Simulation summary

## neutral Cd atom interacting with a neutral Hg atom in vacuum, lowest electronic state found, relative to the separate atoms
scalar-relativistic r²SCAN results
remark: not checked against measurements
interaction energy (0.4 Å apart): 8444.6 eV
interaction energy (0.45 Å apart): 5892.0 eV
interaction energy (0.5 Å apart): 4248.8 eV
interaction energy (0.6 Å apart): 2371.0 eV
interaction energy (0.7 Å apart): 1370.9 eV
interaction energy (0.8 Å apart): 814.1 eV

## neutral H atom interacting with a neutral Cu atom in vacuum, lowest electronic state found, relative to the separate atoms
scalar-relativistic PBE0 results
remark: not checked against measurements
interaction energy (1.2 Å apart): -1.959 eV

## neutral Al atom interacting with a neutral Ni atom in vacuum, lowest electronic state found, relative to the separate atoms
scalar-relativistic MP2 results
remark: not checked against measurements; far from CCSD(T), as second order isn't enough
interaction energy (1.3 Å apart): 9.368 eV
interaction energy (1.4 Å apart): 4.692 eV
interaction energy (1.5 Å apart): 0.848 eV
interaction energy (1.6 Å apart): -1.525 eV
interaction energy (1.8 Å apart): -4.058 eV
interaction energy (2 Å apart): -4.859 eV

## neutral Cu atom interacting with a neutral Ge atom in vacuum, lowest electronic state found, relative to the separate atoms
scalar-relativistic MP2 results
remark: not checked against measurements
interaction energy (0.25 Å apart): 9551.9 eV
interaction energy (0.45 Å apart): 1987.1 eV
interaction energy (0.5 Å apart): 1442.2 eV
interaction energy (0.6 Å apart): 806.8 eV
interaction energy (0.7 Å apart): 467.4 eV
interaction energy (0.8 Å apart): 278.6 eV

## neutral K atom interacting with a neutral Cd atom in vacuum, lowest electronic state found, relative to the separate atoms
scalar-relativistic r²SCAN results
remark: not checked against measurements
interaction energy (2 Å apart): 4.657 eV
interaction energy (2.2 Å apart): 2.730 eV
interaction energy (2.4 Å apart): 1.588 eV
interaction energy (2.6 Å apart): 0.851 eV
interaction energy (2.8 Å apart): 0.403 eV
interaction energy (3 Å apart): 0.134 eV

## an isolated pair of neutral Mn and Hg atoms, lowest electronic state found, relative to the separate atoms
scalar-relativistic LDA results
remark: not checked against measurements
interaction energy (2.2 Å apart): 0.634 eV
interaction energy (2.4 Å apart): -0.043 eV
interaction energy (2.6 Å apart): -0.292 eV
interaction energy (2.8 Å apart): -0.355 eV

## neutral O atom interacting with a neutral Hf atom in vacuum, lowest electronic state found, relative to the separate atoms
scalar-relativistic ωB97M-V results
remark: not checked against measurements
interaction energy (0.5 Å apart): 844.6 eV
interaction energy (0.6 Å apart): 460.5 eV
interaction energy (0.7 Å apart): 254.7 eV

## neutral In atom interacting with a neutral Au atom in vacuum, lowest electronic state found, relative to the separate atoms
scalar-relativistic LDA results
remark: not checked against measurements
interaction energy (1.5 Å apart): 33.78 eV
interaction energy (1.6 Å apart): 20.24 eV
interaction energy (1.8 Å apart): 5.600 eV
interaction energy (2 Å apart): -0.557 eV
interaction energy (2.2 Å apart): -2.991 eV
interaction energy (2.4 Å apart): -3.788 eV

## neutral Be atom interacting with a neutral Y atom in vacuum, lowest electronic state found, relative to the separate atoms
scalar-relativistic MP2 results
remark: not checked against measurements
interaction energy (0.8 Å apart): 92.16 eV
interaction energy (0.9 Å apart): 60.11 eV
interaction energy (1 Å apart): 39.19 eV
interaction energy (1.1 Å apart): 25.75 eV
interaction energy (1.2 Å apart): 17.35 eV
interaction energy (2 Å apart): 1.395 eV

## an isolated pair of neutral Sc and Br atoms, lowest electronic state found, relative to the separate atoms
scalar-relativistic LDA results
remark: not checked against measurements
interaction energy (2 Å apart): -3.737 eV
interaction energy (2.2 Å apart): -4.760 eV

## neutral C atom interacting with a neutral K atom in vacuum, lowest electronic state found, relative to the separate atoms
scalar-relativistic Hartree-Fock results
remark: not checked against measurements
interaction energy (0.35 Å apart): 795.8 eV
interaction energy (0.4 Å apart): 574.6 eV
interaction energy (0.45 Å apart): 430.7 eV
interaction energy (0.5 Å apart): 333.2 eV
interaction energy (0.6 Å apart): 207.8 eV
interaction energy (0.7 Å apart): 126.9 eV

## neutral Si atom interacting with a neutral Rb atom in vacuum, lowest electronic state found, relative to the separate atoms
scalar-relativistic MP2 results
remark: not checked against measurements
interaction energy (2.2 Å apart): 1.379 eV
interaction energy (2.4 Å apart): -0.052 eV
interaction energy (2.6 Å apart): -0.895 eV

## neutral Be atom interacting with a neutral Sr atom in vacuum, lowest electronic state found, relative to the separate atoms
scalar-relativistic MP2 results
remark: not checked against measurements
interaction energy (0.35 Å apart): 962.0 eV
interaction energy (0.4 Å apart): 692.7 eV
interaction energy (0.45 Å apart): 507.0 eV
interaction energy (0.5 Å apart): 378.8 eV
interaction energy (0.6 Å apart): 225.8 eV
interaction energy (0.7 Å apart): 144.2 eV

## an isolated pair of neutral He and Fe atoms, lowest electronic state found, relative to the separate atoms
scalar-relativistic r²SCAN results
remark: not checked against measurements
interaction energy (0.6 Å apart): 69.38 eV
interaction energy (0.7 Å apart): 41.62 eV
interaction energy (0.8 Å apart): 25.44 eV
interaction energy (0.9 Å apart): 15.62 eV
interaction energy (1 Å apart): 9.691 eV
interaction energy (1.1 Å apart): 6.163 eV

## neutral Li atom interacting with a neutral Bi atom in vacuum, lowest electronic state found, relative to the separate atoms
scalar-relativistic MP2 results
remark: not checked against measurements; lacks spin-orbit coupling, which matters here
interaction energy (1.3 Å apart): 13.65 eV
interaction energy (1.4 Å apart): 9.622 eV
interaction energy (1.5 Å apart): 6.880 eV
interaction energy (1.6 Å apart): 4.940 eV
interaction energy (1.8 Å apart): 2.035 eV
interaction energy (2 Å apart): 0.411 eV

## neutral S atom interacting with a neutral Xe atom in vacuum, lowest electronic state found, relative to the separate atoms
scalar-relativistic ωB97M-V results
remark: not checked against measurements
interaction energy (1.2 Å apart): 78.33 eV
interaction energy (1.3 Å apart): 52.86 eV
interaction energy (1.4 Å apart): 35.11 eV
interaction energy (1.5 Å apart): 22.98 eV
interaction energy (1.6 Å apart): 14.82 eV
interaction energy (1.8 Å apart): 5.854 eV